Calculated properties

Pb2SeTe (P4/mmm), P2/m order with 67% unlike pairs
functional: DFT (PBEsol)
density: 8.377 g/cm³
mean distance to the nearest neighbour: 3.132 Å

Zr2CSi (No. 26)
functional: DFT (r2SCAN)
formation energy: -0.5 eV/atom